Simulation summary

RhCo₃P (Pm3̄m) by DFT (LDA) (remark: doubtful: it includes the strain energy of another functional's geometry) -> E_form 0.51 eV atom⁻¹
MnAs (P6₃/mmc) by DFT (PBEsol) -> E_form -0.24 eV atom⁻¹ [expt.: formation enthalpy -57.7 kJ/mol (NiAs type, 298 K)]